Calculated properties

At the r2SCAN+rVV10 level, the calcium cerium thorium arsenide Ca2CeThAs4 in P2/m shows an elastic tensor component C46 of 12.2 GPa.
At the r2SCAN level, HgCo(SCN)4 in I-4 shows an elastic tensor component C16 of -0.7 GPa.
According to r2SCAN, YScAu2 intermetallic in Amm2 (remark: elastically unstable) has an elastic tensor component C11 of 144 GPa, an elastic tensor component C12 of 77.8 GPa, an elastic tensor component C13 of 89.7 GPa, an elastic tensor component C22 of 111 GPa, an elastic tensor component C23 of 72.1 GPa and an elastic tensor component C33 of 151 GPa.
According to r2SCAN+rVV10, Tl3BrF2 in P21/m has an elastic tensor component C46 of 0.2 GPa.
According to r2SCAN+U, RaSr2Mn2Si4O14 in C2 has an elastic tensor component C44 of 57.4 GPa, an elastic tensor component C55 of 57.5 GPa, an elastic tensor component C66 of 15.0 GPa, an elastic tensor component C15 of -3.2 GPa, an elastic tensor component C25 of -5.6 GPa and an elastic tensor component C35 of -3.4 GPa.
At the r2SCAN level, the strontium gold germanide Sr2AuGe in P2_1/m shows an elastic tensor component C11 of 65.2 GPa, an elastic tensor component C12 of 27.7 GPa, an elastic tensor component C13 of 26.7 GPa, an elastic tensor component C22 of 81.5 GPa, an elastic tensor component C23 of 26.6 GPa and an elastic tensor component C33 of 63.8 GPa.
At the r2SCAN+rVV10 level, the cesium lithium chloride CsLi2Cl3 in Pbcn shows an elastic tensor component C44 of 5.7 GPa, an elastic tensor component C55 of 7.6 GPa and an elastic tensor component C66 of 6.4 GPa.
At the r2SCAN level, Sc3AgGa2 intermetallic in P4/mmm shows an elastic tensor component C11 of 108 GPa, an elastic tensor component C12 of 63.8 GPa, an elastic tensor component C13 of 84.5 GPa, an elastic tensor component C33 of 91.5 GPa, an elastic tensor component C44 of 65.8 GPa and an elastic tensor component C66 of 59.3 GPa.